- Ga₄CuIr₃La₂ [P4̄m2], (110) in-plane biaxial strain of +2%: rev-vdW-DF2 N(E) within ~0.2 eV of EF 0.693 states/eV per atom
- SiH4 [I-43m], -2.4% biaxial strain in the (111) plane: HSE06+D3 crystal density 0.791 g/cm³, mean distance to the closest neighbouring atom 1.480 Å, shortest H nearest-neighbour distance 1.480 Å, maximum first-shell H–neighbour separation r_max 1.480 Å
- CdZn3O4 [Cm]: SevenNet-0+D3(BJ) (machine-learned potential) lowest zone-center optical phonon frequency (negative if imaginary) 63.03 cm^-1
- CuIrRuNb [Pmmm]: PET-OMAD-S (machine-learned potential) (remark: without LO-TO splitting) ω_max(Γ) 216 cm^-1